Calculated properties

r²SCAN gives Bi2Hf4Ir (I4/mcm, tetragonal) a nearest-neighbour Ir–Ir distance of 2.66 Å, a closest Hf–Ir contact distance of 2.76 Å and a closest Hf–Bi contact distance of 3.05 Å.
r²SCAN predicts that Ag4Hf3 (I4/mmm, tetragonal) has an average Bader volume of Hf of 17.1 Å³ and an average Bader volume of Ag of 20.1 Å³.
r²SCAN+rVV10 gives BiK2NpS4 (P2/m, monoclinic) a heat of formation of -1.45 eV per atom.
r²SCAN + spin-orbit coupling gives demicheleite-(I) (BiIS) a magnitude of the valence-band spin splitting of 0.00 meV, a spin-splitting parameter α of the valence band of 0.00 eV Å, a conduction-band spin splitting Δ_c of 0.00 meV and a coefficient α of the linear-in-k spin splitting in the conduction band of 0.00 eV Å.
r²SCAN predicts that TeY2Zn2 (R-3m, rhombohedral) has a mean Bader effective charge Q_B of Y of 1.70 e, a mean Bader effective charge Q_B of Zn of -0.96 e and a mean Bader effective charge Q_B of Te of -1.47 e.
r²SCAN gives Ca3Ni4Zn2 (C2/m) an Im ε_inter at ħω = 0.5 eV of 58, an Im ε_inter at ħω = 0.75 eV of 29, an Im ε_inter at ħω = 1 eV of 24, an Im ε_inter at ħω = 1.25 eV of 22, an Im ε_inter at ħω = 1.5 eV of 19 and an Im ε_inter at ħω = 2 eV of 14.
r²SCAN+rVV10 predicts that Hf2PaSe6 (C2/m, monoclinic) has a Pa-projected spin moment magnitude from a calculation with spin-orbit coupling of 0.61 μB and a total spin moment (SOC included) of 0.86 μB per formula unit.
r²SCAN shifted to the HSE06 gap predicts that BrGdO3Se (Pnma, orthorhombic) has a direct optical absorption onset E_onset at 1 μm⁻¹ of 5.60 eV, a computed absorption onset relative to the band gap of 0.06 eV, a direct optical absorption onset E_onset at 10 μm⁻¹ of 5.90 eV, an absorption coefficient at 589 nm from direct transitions of 0.00 per μm and a limiting efficiency of a 0.5-micrometre-thick solar cell based on the direct absorption spectrum of 0.0 %.
r²SCAN+rVV10 predicts that Br8In2Sn3 (C2/m, monoclinic) has a closest Sn–Br contact distance of 2.80 Å and a closest In–Br contact distance of 3.08 Å.
r²SCAN gives BaCu2Sb2 (C2/m, monoclinic) a computed electronic band gap E_g with SOC included of 0.00 eV.
r²SCAN predicts that Cr2O7Tl2 (P-1, triclinic) has an elastic tensor component C24 of -1.0 GPa, an elastic tensor component C25 of 3.1 GPa, an elastic tensor component C26 of 4.1 GPa, an elastic tensor component C34 of -1.5 GPa, an elastic tensor component C35 of 3.5 GPa and an elastic tensor component C36 of 5.4 GPa.
r²SCAN predicts that cubic SrRuO3 (Pm-3m) has an average Bader volume of Sr of 15.8 Å³, an average Bader volume of Ru of 10.1 Å³ and an average Bader volume of O of 11.7 Å³.
r²SCAN gives LaZnSn2 (P4/nmm) a principal component of the electric field gradient at the lanthanum site of 2.80 ×10²¹ V/m², a η_Q(La) of 0.00, a magnitude of C_Q(La) of 13.9 MHz, a highest-frequency La NQR line of 2.98 MHz, a principal component of the electric field gradient at the zinc site of -1.70 ×10²¹ V/m² and a η_Q(Zn) of 0.00.
r²SCAN+rVV10 predicts that La2IrBr (R-3m) has a DOS at E_F of 0.33 per eV per atom.
r²SCAN gives Cu2Ge2ScY (P-3m1, trigonal) a real part of the dielectric function at 633 nm of -1.5 and an imaginary part of the dielectric constant at a wavelength of 633 nm of 17.
r²SCAN predicts that Y2Ru5Zn5 (Pmmm) has a resistivity × MFP, worst axis of 17.8 ×10⁻¹⁶ Ω m² and a degree of spin polarization of the current of 6 %.